Simulation summary

formula & symmetry & method & remark & mixing energy relative to Ti$_{2}$VTa$_{2}$C$_{5}$ and Hf$_{2}$VTa$_{2}$C$_{5}$ in the R3m structure [meV atom⁻¹] \\
\hline
HfTiVTa2C5 & Pm & r2SCAN+SOC & doubtful: it includes the strain energy of another functional's geometry & 11.12 \\